DFT-r2SCAN predicts that Nb₂Cr₃Mn (R-3m) has a mean atomic volume of 14 A^3/atom. DFT-r2SCAN gives ScMn₂Pt₃ (C2/m) a mean atomic volume of 16 A^3/atom. DFT-r2SCAN gives AgZn₆Ga (R-3) an ε_2 at 0.5 eV excluding the intraband (Drude) term of 100, an ε_2 at 0.75 eV excluding the intraband (Drude) term of 79, an ε_2 at 1 eV excluding the intraband (Drude) term of 71, an ε_2 at 1.25 eV excluding the intraband (Drude) term of 64, an ε_2 at 1.5 eV excluding the intraband (Drude) term of 57 and an ε_2 at 2 eV excluding the intraband (Drude) term of 37. r²SCAN+U gives Zn2CoTeO6 (C2/c) an occupation n_3d per Zn atom of 9.9, an occupied Zn 3d band centre relative to the VBM of -4.97 eV, an occupation n_3d per Co atom of 7.2, an occupied Co 3d band centre relative to the VBM of -2.41 eV, an occupation n_5s per Te atom of 0.7 and an occupied Te 5s band centre relative to the VBM of -10.50 eV.